Calculated properties

When SrFeVF10 [#7] is calculated with PBE+U, the total magnetic moment per atom is 0.0 Bohr magnetons per atom.

We ran DFT-PBE on Co2Cu [#140] and found that its total magnetic moment per atom is 1.1 Bohr magnetons per atom.

When VS2 [#205] (biaxial ε_∥ = -1%, (001) plane) is calculated with DFT-PBEsol, the total magnetic moment per atom is 0.5 Bohr magnetons per atom.

We ran DFT (LDA) on Sr2Mn2O5 [#123] (moments aligned ferromagnetically) and found that its total magnetic moment per atom is 0.8 Bohr magnetons per atom.

When Fe4CoPtNi2 [#123] is calculated with DFT-r2SCAN, the total magnetic moment per atom is 1.9 Bohr magnetons per atom.

When RbHgCrF6 [#74] is calculated with DFT-r2SCAN, the total magnetic moment per atom is 0.0 Bohr magnetons per atom.

When Mn4FeNiB4 [#12] (constrained to the W4FeNiB4 lattice) is calculated with DFT-PBE, the total magnetic moment per atom is 1.2 Bohr magnetons per atom.

We ran RPBE on LiSrTiH6 [#216] and found that its total magnetic moment per atom is 0.1 Bohr magnetons per atom.

When LuFe2C [P6222] is calculated with DFT-PBE, the total magnetic moment per atom is 0.7 Bohr magnetons per atom.

We ran DFT (LDA) on ThNi2 [P6/mmm] (on the lattice of ThCu2) and found that its total magnetic moment per atom is 0.0 Bohr magnetons per atom.

When TiVO4 [#44] is calculated with DFT-PBE, the total magnetic moment per atom is 0.2 Bohr magnetons per atom.

When Mn4AuZn3 [#123] is calculated with LDA (VWN), the total magnetic moment per atom is 1.7 Bohr magnetons per atom.